Computed values

trigonal CdZn3Se3Te (P3m1) (uniaxially strained by +1.5% along [11-20]) was studied in optPBE-vdW, where its minimum optical phonon frequency ω_min at the Γ point (imaginary modes negative) equals 26.26 1/cm.

KTlI2 (R3m) (+3% uniaxial strain along [11-20]) was studied in PET-OMat-S (machine-learned potential), where its minimum optical phonon frequency ω_min at the Γ point (imaginary modes negative) equals 32.35 1/cm.

Within DFT-r2SCAN, tetragonal ZrZnSn2 (P4/mmm) (under 1.5 GPa pressure) is found to have a minimum optical phonon frequency ω_min at the Γ point (imaginary modes negative) of 68.41 1/cm.

Within optB88-vdW, NiAs-type SnCu ((10-10) biaxial strain, ε = +2.4%) is found to have a minimum optical phonon frequency ω_min at the Γ point (imaginary modes negative) of 87.76 1/cm.

rhombohedral Mg2Zn3Al (R-3m) (under biaxial strain of +1.6% in the (0001) plane, other dimensions fixed) was studied in DFT-PBEsol, where its minimum optical phonon frequency ω_min at the Γ point (imaginary modes negative) equals 66.14 1/cm.

Within DFT-PBEsol, Ge3C (R-3m) (+0.8% biaxial strain in the (0001) plane) is found to have a minimum optical phonon frequency ω_min at the Γ point (imaginary modes negative) of 50.29 1/cm.

tetragonal YZrAs (P4/nmm) was studied in DFT-PBEsol, where its minimum optical phonon frequency ω_min at the Γ point (imaginary modes negative) equals 114.4 1/cm, its ρph(300 K) in the ab plane equals 32.72 uOhm cm, its ρph(300 K) along c equals 109.3 uOhm cm, its electron-phonon coupling constant λ equals 0.434 and its electron mean free path λ (300 K) equals 3.505 nm.

Within SevenNet-l3i5 (machine-learned potential), cubic LuIrCoIn (F-43m) is found to have a minimum optical phonon frequency ω_min at the Γ point (imaginary modes negative) of 68.65 1/cm.

Nb5Ag (Cmmm) was studied in DFT-HSE06, where its minimum optical phonon frequency ω_min at the Γ point (imaginary modes negative) equals 97.33 1/cm.

trigonal Zr6N (P-31m) was studied in PET-MAD-S 1.6 (machine-learned potential), where its minimum optical phonon frequency ω_min at the Γ point (imaginary modes negative) equals 109.0 1/cm.

orthorhombic V2Cu (Fmmm) (with the lattice vectors of V2Pd) was studied in DFT-HSE06, where its minimum optical phonon frequency ω_min at the Γ point (imaginary modes negative) equals 110.5 1/cm.

Within DFT (LDA), cubic Mg2Si (Fm-3m) (under 1.5 GPa pressure) is found to have a minimum optical phonon frequency ω_min at the Γ point (imaginary modes negative) of 272.9 1/cm.

Within r2SCAN+D3(BJ), orthorhombic SrZrF6 (Cmme) is found to have a minimum optical phonon frequency ω_min at the Γ point (imaginary modes negative) of -33.03 1/cm, an average ε∞ of 2.401 and a polarization-averaged long-wavelength refractive index of 1.549.

tetragonal Cu3UO4 (I4/mmm) was studied in MACE-MPA-0 (machine-learned potential) (remark: doubtful: it relaxed to a cell whose proportions differ from the given one's by over 8%), where its minimum optical phonon frequency ω_min at the Γ point (imaginary modes negative) equals -32.42 1/cm.

Within DFT-r2SCAN, Rb2AgAlBr6 (Fm-3m) (on the lattice of Rb2AgAlCl6) is found to have a minimum optical phonon frequency ω_min at the Γ point (imaginary modes negative) of -41.25 1/cm, an average ε∞ of 3.882, a polarization-averaged long-wavelength refractive index of 1.970 and a refractive index difference ne − no of 0.000.

Within r2SCAN+D3(BJ), In4SeS3 (Cm) is found to have a minimum optical phonon frequency ω_min at the Γ point (imaginary modes negative) of 45.82 1/cm.